DFT results

formula; space group; system; theory; result
W8Ge2GaSi13; Imm2; far pair; mBEEF; density of states within about 0.4 eV of the Fermi level 0.197 states/eV per atom
CrAl7; Fm-3m; neutral N interstitial, 32-atom cell; HSE06; "density of states within about 0.4 eV of the Fermi level 0.304 states/eV per atom; spin polarisation near the Fermi level -2.95 %; largest spin moment on one atom 3.569 μB"